Simulation summary

We ran r2SCAN+rVV10 on a substrate-free Hf0.5Zr0.5O2 film 7 cation layers thick, cut parallel to the (100) plane of the tetragonal P42/nmc crystal (bare slab with cations ordered in alternating Hf and Zr planes, Miller indices for a 3.6 × 3.6 × 5.2 Å cell) (remark: the same calculation in HSE06 missed its lab check; it may have no barrier to the lower form; only metastable; the k-mesh can miss a band edge) and found that its ionisation energy (from the bulk band edge, mean of both faces) is 7.12 eV.